Simulation summary

- Ti4Ir2Si3Ge [Amm2]: DFT-r2SCAN average DOS within approximately ±0.4 eV of the Fermi level 0.488 states/eV per atom
- Al5Cu4Ni [P4/mmm]: MS1 average DOS within approximately ±0.2 eV of the Fermi level 0.228 states/eV per atom
- BCo6Ga2 [P-62m], ↑↓↑↓ spin stacking of (0001) planes: DFT (LDA) calculated band gap 0.00 eV
- Mg8SSe7 [P3m1], biaxial ε∥ = -4.5%, (0001) plane: DFT-r2SCAN strain energy per atom 30.92 meV atom⁻¹, average in-plane stress (tensile positive) -4.457 GPa
- RuCu3Al4 [P4/mmm]: DFT-PBEsol enthalpy of formation -0.35 eV per atom
- C48H20Cl4 [P-1], under an applied pressure of 4 GPa: DFT-r2SCAN calculated band gap 1.84 eV
- Fe2ReSi [Fm-3m]: PBEsol+SOC average DOS within approximately ±0.2 eV of the Fermi level 0.785 states/eV per atom, maximum site-projected spin moment 1.180 Bohr magnetons, maximum magnitude of the site-projected orbital moment 0.059 Bohr magnetons
- TaRu5Si4 [P4/mmm]: SOGGA average DOS within approximately ±0.2 eV of the Fermi level 0.360 states/eV per atom
- Ag3Al2PdZr2 [P3m1]: SOGGA cell volume per atom 17.6 Å3/atom
- Cu2SnO2Te [Imm2]: DFT-PBEsol (remark: doubtful: it relaxed to a cell whose proportions differ from the given one's by over 8%) average DOS within approximately ±0.2 eV of the Fermi level 0.730 states/eV per atom
- As2Ni5Sn [Immm]: DFT-r2SCAN enthalpy of formation -0.22 eV per atom
- La6SbBi5 [C2/m], +1.5% uniaxial strain along [100]: MACE-MPA-0 (machine-learned potential) strain energy per atom 1.738 meV atom⁻¹, σ (uniaxial, tension positive) 1.010 GPa